## a free-standing (211) film of 5 cation layers cut from antipolar orthorhombic (Pbca) ZrO2, indexed on a 10.1 × 5.3 × 5.1 Å cell, bare
r²SCAN+rVV10 results
remark: not checked against measurements; the k-mesh can miss a band edge
electron affinity from the bulk CBM, averaged over both surfaces: 3.08 eV